At the r2SCAN meta-GGA level, Al3BC3(3 0 1) (Imm2) (remark: perhaps lowered by a distortion) shows a γ_surf of 1.32 J/m2.